Compound & Space group & Method & Result \\
\hline
InNaSe2 & R-3m & r2SCAN+rVV10 & density ρ 5.19 g/cc; signed distance to the hull of all other phases (positive above) -63 meV/atom; E_coh per atom 3.31 eV atom⁻¹ \\
AlCu3 & I4/mmm & r²SCAN & density ρ 7.50 g/cc; signed distance to the hull of all other phases (positive above) 2 meV/atom; E_coh per atom 4.02 eV atom⁻¹; total density of states (TDOS) at EF 0.31 per eV per atom \\
TiCuO3 & Imm2 & r2SCAN+U & density ρ 5.22 g/cc; signed distance to the hull of all other phases (positive above) 86 meV/atom \\
NiZn2Mg6O9 & P-3m1 & r²SCAN & density ρ 4.72 g/cc; signed distance to the hull of all other phases (positive above) 34 meV/atom; E_coh per atom 4.86 eV atom⁻¹ \\
GaHf2C & P63/mmc & r²SCAN & density ρ 11.24 g/cc; signed distance to the hull of all other phases (positive above) 20 meV/atom; E_coh per atom 6.64 eV atom⁻¹; total density of states (TDOS) at EF 0.25 per eV per atom \\
Ga5KTe8 & P2 & r²SCAN & density ρ 4.90 g/cc; signed distance to the hull of all other phases (positive above) 25 meV/atom; E_coh per atom 2.88 eV atom⁻¹ \\
CdTe2 & Pnnm & r2SCAN+rVV10 & density ρ 6.41 g/cc; signed distance to the hull of all other phases (positive above) 82 meV/atom; E_coh per atom 2.37 eV atom⁻¹ \\
Cu3Si & I4/mmm & GGA-PBEsol & density ρ 7.90 g/cc; signed distance to the hull of all other phases (positive above) 21 meV/atom; total density of states (TDOS) at EF 0.24 per eV per atom \\
Sb2TeS2 & R3m & r2SCAN+rVV10 & density ρ 5.38 g/cc; signed distance to the hull of all other phases (positive above) 44 meV/atom; E_coh per atom 3.06 eV atom⁻¹ \\
ordered Hf0.5Ti0.5Ru & Fm-3m & r²SCAN & density ρ 11.35 g/cc; signed distance to the hull of all other phases (positive above) 35 meV/atom; E_coh per atom 6.73 eV atom⁻¹; total density of states (TDOS) at EF 0.16 per eV per atom \\
In3TeS2Cl3 & Cmc21 & r2SCAN+rVV10 & density ρ 4.22 g/cc; signed distance to the hull of all other phases (positive above) 60 meV/atom; E_coh per atom 3.24 eV atom⁻¹ \\
SbSiTe3 & R-3 & r2SCAN+rVV10 & density ρ 5.46 g/cc; signed distance to the hull of all other phases (positive above) -37 meV/atom; E_coh per atom 3.16 eV atom⁻¹ \\